ordered AlP<sub>0.5</sub>As<sub>0.5</sub> (No. 156); r²SCAN+D3(BJ); mean clamped-ion dielectric constant: 7.709
Al<sub>3</sub>P<sub>2</sub>As (No. 156), +2.25% shear, axes [11-20] and [1-100]; DFT-LDA; theoretical VBM–CBM gap: 1.1 eV
tungsten(IV) telluride, two-dimensional crystal; LAK; theoretical VBM–CBM gap: 1.1 eV
chalcopyrite copper indium selenide, uniaxial strain ε = +1% along [001]; PBE+D3(BJ); strain energy per atom: 0.216 meV per atom; uniaxial stress (tension positive): 0.348 GPa
GaAl2N3 (Pm), +1% uniaxial strain along [010]; GGA-PBE; cell length a: 5.426 Å; b: 3.180 Å; lattice constant c: 7.698 Å; ρ: 4.143 g/cm^3; avg. NN distance r<sub>NN</sub>: 1.914 Å; smallest first-neighbour distance of nitrogen: 1.899 Å
Mn2OS (R-3m), spins alternating (10-10) planes; GGA-PBEsol; magnetic moment: 0.0 μB/atom
PdNiSi2 (Pmn21); PET-OMat-S (machine-learned potential); atomic volume: 14 Å^3/atom
NbWCo<sub>4</sub> (No. 216), uniaxial strain ε = -2.25% along [110]; GGA-PBEsol; density of states within about 0.2 eV of the Fermi energy: 1.657 states/eV per atom; spin polarization near the Fermi level: -5.90 %; maximum local spin moment: 0.167 μB; strain energy per atom: 6.913 meV per atom; uniaxial stress (tension positive): -8.454 GPa
HgFe<sub>2</sub>As<sub>4</sub>O<sub>14</sub> (No. 2); PBE+U; atomic volume: 14 Å^3/atom
Ga<sub>3</sub>Al<sub>3</sub>PSb<sub>5</sub> (No. 156); PET-MAD-S 1.6 (machine-learned potential) (remark: without LO-TO splitting); highest-frequency Γ mode without LO–TO splitting: 375 cm-1
MnNiSb<sub>2</sub>S<sub>6</sub> (No. 5); rev-vdW-DF2; magnetic moment: 0.2 μB/atom
15R-carborundum, +1.2% biaxial strain parallel to (0001); GGA-PBEsol; electron band mass: 0.34 mₑ; vs lab value: unstrained SiC (15R, R3m): electron mass = 1 m_e